Q: What does GGA-PBE give for an atomically thin sheet of TiSeTe (at the lattice parameters of ZrSeTe)?
A: The EA is 4.95 eV.